Calculated properties

* exit-channel complex of the gas-phase RuOF₄ + Zn(C₂H₅)₂ → RuO(C₂H₅)F₃ + Zn(C₂H₅)F ligand exchange, singlet: ωB97M-V//ωB97X-D3(BJ) (remark: not checked against measurements) relative enthalpy ΔH at 298 K (isolated reactants taken as zero) -279.2 kJ mol⁻¹
* the product complex of the gas-phase ligand exchange Nb(CH3O)5 + AlCl3 → Nb(CH3O)4Cl + Al(CH3O)Cl2, singlet: ωB97M-V//ωB97X-D3(BJ) (remark: not checked against measurements) relative enthalpy ΔH at 298 K (isolated reactants taken as zero) -251.9 kJ mol⁻¹
* the reactant complex of the gas-phase ligand exchange RuHF4 + AlH3 → RuH2F3 + AlH2F, quartet: r2SCAN-D4//ωB97X-D3(BJ) (ωB97X-V for some structures) (remark: not checked against measurements) relative enthalpy ΔH at 298 K (isolated reactants taken as zero) -140.5 kJ mol⁻¹
* exit-channel complex of the gas-phase GaHF₂ + AlH₃ → GaH₂F + AlH₂F ligand exchange, singlet: PW6B95-D3(BJ)//ωB97X-D3(BJ) (remark: not checked against measurements) relative enthalpy ΔH at 298 K (isolated reactants taken as zero) -283.4 kJ mol⁻¹